Computed values

1. Sc2AgIn in Fm-3m: SevenNet-0 (machine-learned potential) average volume per atom 21.8 Å³ per atom
2. orthorhombic Ba4P2O in Cmce, +1% equibiaxial strain in (001): DFT-HSE06 average volume per atom 32.0 Å³ per atom